Calculated properties

We ran r²SCAN on tetragonal (P42/nmc) Hf0.5Zr0.5O2:Ca with Ca at a cation-site fraction of 9.38% and compensating V_O at an O-site fraction of 4.69% (stress-free, one quasi-random Zr15Hf14Ca3O61 cell) (remark: not checked against measurements; the tetragonal cell is distorted, and is tetragonal only on average; nearer to cubic than to tetragonal) and found that its smallest pseudocubic lattice constant is 5.124 Å, its intermediate pseudocubic lattice constant is 5.133 Å and its longest pseudocubic lattice constant is 5.139 Å.